First-principles data

Within r2SCAN+rVV10, the etch step (*Si)SiF3 + H2O(g) → *SiH + SiF3(OH)(g) (H2O breaking the last Si-Si back bond; once the site has reacted with 2 F2) on fluorine-terminated silicon (110) with one Si-F bond per top-layer atom (lateral cell size: 1.25 nm²) (remark: may include the relief of strain in an etched pit) is found to have a length of the newly formed Si–H bond in the product of 1.48 angstrom.
The reaction OH* + tBuOH → OtBu* + H2O (surface group's replacement) on hydroxylated bixbyite In2O3(111) with 3.4 bridging OH/nm² (1.78 nm² simulation cell) was studied in HSE06-D3(BJ)//r2SCAN+rVV10 (remark: not checked against measurements), where its precursor-state adsorption energy before reaction (negative = bound) equals -1.34 eV.
an isolated Ta adatom on free-standing 1H-phase monolayer MoS2 with one S vacancy in the top surface, strained biaxially by +2% (tensile) was studied in RPBE on r2SCAN+rVV10 geometries (remark: not checked against measurements; from below, a trap on the path costs more to leave; leaving the opening costs more), where its crossing barrier from the upper face to the lower face, with the landed adatom as initial state equals 3.00 eV and its bottom-to-top penetration barrier (E_b) from the as-landed adsorbed state equals 1.69 eV.
The reaction Ge-Se + CH3OH → Ge-OCH3 + H-Se of one molecule with one Ge-Se bond in amorphous GeSe (at one 2.42 Å bond picked as typical, with the attacked Ge bonded to 3 Se and 1 Ge, and the leaving Se to 2 Ge at an angle of 93° to the bond) was studied in transition-state theory on r2SCAN+rVV10 (remark: not checked against measurements; a learned potential made the glass; leaves out any barrier to the bond's final parting; a higher saddle may lie on the way; no tunnelling or back reaction), where its log10 of the attempt frequency in s⁻¹ at 25 °C, including the zero-point energy factor equals 15.6, its log10(k/s⁻¹) at 400 °C, with the molecule already next to the bond equals 2.5, its common logarithm of the rate per bond in s⁻¹ at sorption equilibrium with 1 bar of gas at 400 °C equals -15.1, its log10 of the attempt frequency in s⁻¹ at 400 °C, including the zero-point energy factor equals 14.3, its log10(k/s⁻¹) at 900 °C, with the molecule already next to the bond equals 7.1 and its common logarithm of the rate per bond in s⁻¹ at sorption equilibrium with 1 bar of gas at 900 °C equals -6.7.
A Zn atom (bonded to 4 O; 3.61 Å from the defect) at an O vacancy (charge +2; the missing O was bonded to 2 In and 1 Ga; nearest metals Ga at 2.0 Å, In at 2.2 Å, In at 2.5 Å, Ga at 3.3 Å and Zn at 3.6 Å) in amorphous In-Ga-Zn-O (In:Ga:Zn = 2:1:2) was studied in DFT-r2SCAN (remark: not checked against measurements; a learned potential made the glass; includes a lasting rearrangement of the glass; without the cell's charged background, about 0.2 eV higher per unit of positive charge; with the core hole its sign may differ), where its initial-state Zn 1s core-level binding energy shift relative to the Zn average in the defect-free film equals 0.16 eV and its initial-state ΔBE(Zn 1s) vs. the same atom without the defect equals -0.12 eV.
Within r2SCAN on HSE06 geometries, Sc on Zr's site next to interstitial H in monoclinic ZrO2 (space group P21/c) (charge -1, spin 1/2, about C1 symmetry, nucleus: Zr with 7 O at 2.04 to 2.29 Å, 3.39 Å from the atom with the most spin) (remark: hardly checked against measurements for such a metal; this charge is never the stable one; the orbital term is left out, and may be large; the isotropic part lacks core polarization; in a test radical the isotropic part was over 25% off the all-electron value) is found to have a Zr-91 spin-dipolar hyperfine constant A_dip (A∥ = A_iso + 2A_dip) of -1.56 MHz.
A kink in the [001]-oriented step on the (110) surface of W (space group Im-3m) (averaged over tungsten atoms having 10 neighbors within a 3.28 Å radius, from high-index (14 7 -1) without reconstruction, 11.0 Å between kinks, terraces of width 6.7 Å) was studied in DFT-PBEsol, where its outward relaxation perpendicular to the vicinal surface relative to the bulk-terminated position equals -0.06 angstrom, its mean bond strain with respect to the bulk crystal equals -1.6 % and its occupied d-band center relative to the Fermi level equals -2.58 eV.
Within HISS, Se-decorated O vacancy near the interface of amorphous Al2O3 on amorphous InGaZnO4 (0.2 Å deep in a-InGaZnO4, measured from interface 1) (remark: one site in one model; a lower structure may be missing; the passivant doesn't stay bonded at the defect; includes a wider rearrangement of the stack; an unsure charge correction; its depth differs with its charge; not checked against measurements) is found to have a dissociation energy for release of a free Se atom, E_F = E_VBM of a-InGaZnO4 of 9.89 eV.
aqueous [WF3(OH)(H2O)2] (octahedral, triplet) was studied in ωB97M-V/SMD//B3LYP-D4 with 12 explicit outer waters, where its combined IAO charge of all outer-sphere H2O molecules equals 0.22 e.
the reaction CCF2* → CCF* + F* on Ir(100) was studied in rev-vdW-DF2, where its carbon-fluorine distance in the activated complex (bond being broken) equals 1.83 angstrom, its abs(ν_imag) at the TS, rigid slab equals 316 cm-1, its Q_ads^TS (Bader, net) equals -0.76 e and its zero-point energy contribution to the forward activation barrier equals -0.04 eV.
CH3O adsorbed on Ru(0001) precovered with 1.3 cod per nm² (1.59 nm² cell, cod: 1,5-cyclooctadiene) was studied in RPBE//rev-vdW-DF2 (remark: the same calculation in rev-vdW-DF2 missed its lab check on clean surfaces), where its formation energy taking CH4(g), H2O(g) and H2(g) as reference states equals 1.39 eV.
Within harmonic transition-state theory on rev-vdW-DF2, the reaction Rh(acac)(cod)* → Rh(CH3C(O)CHC(CH2)O)(cod)* + H* on Rh(100) (acac: acetylacetonate, cod: 1,5-cyclooctadiene) (remark: this method missed its lab check on barriers; a bond is so stretched that an adsorbate may be little more than its pieces) is found to have a log10 of the backward rate constant in site⁻¹ s⁻¹ at 300 °C and unit coverages of 4.3.